Simulation summary

optB88-vdW predicts that a slab model of the (001) surface of Ba3Pd3Cu (roughly 15 angstroms thick, using the ordered phase's crystallographic axes) has a WF of 1.85 eV.
DFT (LDA) gives the (11-20) GePbC surface (P-3m1) (7.7 Å thick layer) a WF of 4.57 eV.